| compound | case | theory | sum of B atomic spin populations [electrons] | sum of C atomic spin populations [electrons] | sum of N atomic spin populations [electrons] | sum of S atomic spin populations [electrons] |
|---|---|---|---|---|---|---|
| c-BN | complex formed by S incorporated on the N sublattice and C incorporated on the B sublattice, +1 charge state, S = 1/2, near-C3v symmetry | DD-PBE0 on HSE06 geometries | 0.20 | 0.49 | 0.13 | 0.19 |